Formula, Space group, Case, Method, Remark, "Adsorption energy per N atom (against ½ N2, negative if bound, without zero-point energy) [eV]"
copper dialuminide, "I4/mcm, no. 140", "unsupported (110) film with a thickness of 3.11 nm, made, ordered nitrogen adsorption at 4.9 atoms/nm² on the upper face of a slab of 29 atomic planes, each side ending in Al initially 1.35 Å from the Al plane beneath", RPBE on rescaled r2SCAN geometries, not checked against measurements, -0.52